trigonal Cd4 Hg1 Mg4 S9 (P3m1) by r²SCAN => incompressibility 60 GPa
ZnGa2SnN4 (I-42m), temperature: 300, mass of: Sn, mass: 72.6 by Boltzmann equation in PET-MAD, on a structure that the potential relaxed and DFT didn't, with Sn's mass set to 72.6 => MLIP-BTE ⟨κ_l⟩ at room temperature with one element assigned a different mass 80.72 W m-1 K-1, phonon thermal conductivity κ_ph in the best heat-conducting direction at room temperature with the mass of one atomic species altered (Boltzmann transport, machine learning interatomic potential) 80.98 W m-1 K-1, lowest directional κ_L at room temperature from the phonon Boltzmann transport equation using a machine-learning interatomic potential, with one element's mass modified 80.19 W m-1 K-1, MLIP-BTE phonon thermal conductivity anisotropy factor (highest/lowest direction) at room temperature with one element's atomic mass modified 1.01, average isotopically pure lattice thermal conductivity at room temperature (BTE, machine-learning potential, atomic mass of one element changed) 90.61 W m-1 K-1, average phonon linewidth-to-frequency ratio at room temperature from the Boltzmann transport equation using a machine-learned potential with the mass of one element altered 0.35 %
Ag2CdSiTe2Se2 (C2) by r2SCAN+rVV10 => E_form -0.29 eV atom⁻¹
cubic Cu3 Ge4 Mg4 Zn1 (P-43m) by r2SCAN+rVV10 => atomic volume 17.1 Å³ per atom